{"formula": "zinc-blende InAs", "sg": "F-43m", "case": "interstitial F, charge -1", "xc": "DFT-r2SCAN", "dNN(F–In) [angstrom]": 2.43, "2nd to 4th shortest F–In interatomic distance [angstrom]": 2.45, "nearest-neighbor F–As distance (6 As atoms) [angstrom]": 3.15}
{"formula": "InP", "case": "point defect F_P, neutral, F relaxed off-center, resembling a vacancy-interstitial pair", "xc": "DFT-PBEsol", "F–In distance for the 2 nearest In atoms among the neighbors of F and of its initial site [angstrom]": 2.24, "d(F–In) for the 3rd closest In neighboring F or its starting site [angstrom]": 2.99, "interatomic distance between F and the 4th nearest of the indium atoms neighboring it or its starting position [angstrom]": 2.99}